Simulation summary

Task: estimate the PBE+U result for Ag2MnSi2O6 (space group Fdd2).
Answer: cell volume per atom 14 A^3/atom